DFT results

Within r2SCAN+rVV10, TaCl5 adsorbed on the clean Si-Co-Si-terminated CoSi2(111) surface (adsorbed without dissociation, 0.91/nm²) (remark: at best metastable, as a reacted form is lower in r2SCAN+rVV10) is found to have a shortest bond from adsorbate Ta to surface Si of 3.13 Å, a shortest bond from adsorbate Ta to surface Co of 2.58 Å, a shortest bond from adsorbate Cl to surface Si of 2.21 Å and a largest change in Ta-Cl bond length on adsorption of 0.346 Å. Ta((CH3)3CN)(N(CH3)2)3 adsorbed on Si-terminated TaSi2(10-12) was studied in rev-vdW-DF2, where its shortest bond from adsorbate Ta to surface Si equals 3.00 Å, its shortest bond from adsorbate Ta to surface Ta equals 3.32 Å, its shortest bond from adsorbate N to surface Si equals 1.88 Å, its C-C bond length within the adsorbate equals 1.54 Å, its longest Ta-N bond length within the adsorbate equals 2.31 Å and its longest C-N bond length within the adsorbate equals 1.48 Å. Within r2SCAN+rVV10, Ta(NtBu)(NEt2)3 adsorbed on bare Si(100), with buckled dimers (p(2×2)) (adsorbed without dissociation, 0.42/nm²) (remark: at best metastable, as a reacted form is lower in r2SCAN+rVV10) is found to have a shortest bond from adsorbate Ta to surface Si of 2.92 Å, a shortest bond from adsorbate N to surface Si of 1.88 Å, a largest change in Ta-N bond length on adsorption of 0.351 Å, a largest change in C-N bond length on adsorption of 0.052 Å and a largest change in C-C bond length on adsorption of -0.010 Å.